Zn3WO5 (P1) by r²SCAN → cell volume per atom 12 A^3/atom
BaAs2O6 (R3) by r²SCAN → formation enthalpy -1.8 eV/atom